## TlNO2 (space group Amm2), (100) surface
r2SCAN+rVV10 results
remark: may be polar
surface energy: 0.61 J/m²

## CsPd3Te2(01-12) slab (space group R-3m)
r2SCAN+rVV10 results
surface energy: 0.30 J/m²

## ZnThTeO6 (space group P312)
r2SCAN+rVV10 results
mean electron effective mass: 0.74 electron masses

## HfZr2(11-2) slab (space group Cm)
r²SCAN results
surface energy: 1.95 J/m²

## Si7P6S2 (space group P2/m), (100) surface
HSE06, with the vacuum from r2SCAN results
ionisation energy by HSE06: 6.12 eV
electron affinity by HSE06: 4.49 eV

## SrHCl (space group P4/nmm)
an estimate of Eu²⁺'s light (r2SCAN+U ΔSCF and a learned potential's force constants, scaled to measurement) results
estimated energy of Eu²⁺'s 5d-4f emission: 2.44 eV

## ThNiAl (space group P-62m)
r²SCAN results
density: 9.10 g/cm³
energy above competing phases: -55 meV/atom
cohesive energy: 5.33 eV/atom
states at Fermi level: 0.37 per eV per atom

## Pt3Cd(201) slab (space group Cmmm)
PBE results
work function: 4.98 eV

## Pd on Rh(100), at 410 K and 0.2 ML/s
PBE barriers and bonds in kinetic Monte Carlo results
log10 of the islands per cm²: 12.70
seed left bare at 1 ML: 18.3 %

## MnClF (space group Pmmn)
PBE0 results
band gap by PBE0: 5.67 eV

## CaGeCl4 (space group C2)
vdW-DF-cx results
calculated band gap: 3.15 eV

## YScNi (space group P-62m)
PBE results
volume: 21.4 Å³ per atom

## LaPdBi (space group P4/nmm)
r2SCAN+rVV10 results
volume: 26.8 Å³ per atom

## ZnTe (dopant: P, doping density: 10^18.3/cm³, growth: 625 °C at anion share 0.4)
r2SCAN results
log10 of the holes per cm³: 18.15
acceptor level: 0.0447 eV
supersaturation: -0.523 eV

## Pr3Pd6Ga2 (space group Fmm2)
r²SCAN results
formation energy: -0.81 eV per atom

## V_O3 (threefold site) with Sn and Sr neighbors in 5 nm of HfO2 over 2.6 nm of SiO2
HSE06 results
binding energy: 2.71 eV

## ordered Na0.25Li0.75H (space group Cmmm)
HSE06 results
calculated band gap: 4.55 eV

## AcRu2C2 (space group Fddd)
r²SCAN results
density: 10.23 g/cm³
energy above competing phases: 69 meV/atom
cohesive energy: 6.35 eV/atom
states at Fermi level: 0.43 per eV per atom

## CaTbAl4 (space group F-43m), H interstitial
r²SCAN results
remark: 4f moments left out
binding energy of one added H atom: -0.07 eV
volume that one added H atom takes up: 2.9 Å³
change of the cell's net moment with one H atom added: 0.00 μB

## MoPt2-type VPt2 (space group Immm)
PBE results
density: 16.60 g/cm³
energy above competing phases: -59 meV/atom
cohesive energy: 6.04 eV/atom
states at Fermi level: 0.72 per eV per atom

## GaN: GaN with 1 C, 1 Mg and 1 H added, and 1 Ga and 1 N removed, in charge state −1, structure 608eb4
PBEsol results
energy from the start: -0.57 eV

## Y3Ni4I (space group P-6m2)
a learned potential, on slabs that it relaxed and DFT didn't results
mean surface energy of the equilibrium shape, from slabs that a learned potential relaxed and DFT didn't: 0.80 J/m²
share of the equilibrium shape on its main form of face, from slabs that a learned potential relaxed and DFT didn't: 58 %
flatness of the equilibrium shape, from slabs that a learned potential relaxed and DFT didn't: 2.93
elongation of the equilibrium shape, from slabs that a learned potential relaxed and DFT didn't: 1
sphericity of the equilibrium shape, from slabs that a learned potential relaxed and DFT didn't: 0.77

## YSnSbO6 (space group P-31c)
r²SCAN results
volume: 13.1 Å³ per atom

## ThZr3Sb (space group Cmcm)
r2SCAN+rVV10 results
volume: 26.0 Å³ per atom